First-principles data

With RPBE//r2SCAN+rVV10, we obtain for the reaction Hf(NH3)* + NH3(g) → Hf(NH3)2* at a top Hf atom (originally bonded to 4 O and 3 Cl) on chlorinated monoclinic HfO2(-111), with 9.2 Cl per nm² (1.31 nm² cell) (remark: not checked against measurements; includes the strain of a crowded layer; may include a rearrangement of the surface) an energy change on ligand uptake of -0.33 eV.
Calculations on the reaction Al(acac)2* + F* + Sn(acac)2(g) → Al(acac)3* + SnF(acac)(g) at a top Al atom (originally bonded to 3 F and 3 O) on fluorinated α-Al2O3 (0001) surface with an F coverage of 10.2 nm⁻² (in a rebuilt form of the surface, 1.37 nm² cell) with HSE06-D3(BJ)//r2SCAN+rVV10 (remark: not checked against measurements; a state may be metastable; crowded by its periodic images; the starting site has a lower form; the surface has many rebuilt forms, and lower ones may exist) yield an energy change on ligand uptake of -0.07 eV.